Computed values

amorphous Ga2O3, metal with a share of the trapped electrons at an O vacancy holding one H (charge -1; with two electrons trapped on metals) | r2SCAN ΔSCF (remark: not checked against measurements; a learned potential made the glass; some sites include a lasting rearrangement of the glass; most sites are probably less stable than at charge +1) | Ga 2p binding energy shift scatter (1σ, 22 sites where the selected atom is Ga) 0.30 eV
low-density non-crystalline InGaZnO₄ (mass density 5.53 g/cm³), nearest metal to an H on metal at an O vacancy holding one H (charge -1; with two electrons trapped on metals) | r2SCAN ΔSCF (remark: not checked against measurements; a learned potential made the glass; some sites may ionize in a larger cell; some sites aren't minima in HSE06; some sites include a lasting rearrangement of the glass; most sites are probably less stable than at charge +1) | Ga 2p binding energy shift scatter (1σ, 14 sites where the selected atom is Ga) 0.36 eV